vdW-DF predicts that a 2D sheet of scandium tantalum sulfide ScTaS4 (P2/m, monoclinic) (layer count 1) has a cleavage energy E_cl of 0.34 J/m^2.
DFT (PBEsol) gives Sc4PdGa3 intermetallic (P4/mmm, tetragonal) (remark: without LO-TO splitting) a highest Γ-point phonon frequency of 254 cm⁻¹.
TASK predicts that the (110) surface of TaTcIrAl (F-43m) (13.1 Å film) has a DOS within ~0.2 eV of E_F of 0.331 states/eV per atom.
hybrid DFT (HSE06) gives the (001) surface of titanium nickel phosphide TiNi4P2 (P42/mnm, tetragonal) (t_film = 7.0 Å) a DOS within ~0.2 eV of E_F of 0.503 states/eV per atom.